DFT results

MgScHfN3 (space group C2/m) / r2SCAN meta-GGA / bulk modulus K: 204 GPa
tetragonal Ba3O5Si (space group I4/mcm, #140) / r2SCAN meta-GGA / bulk modulus K: 83 GPa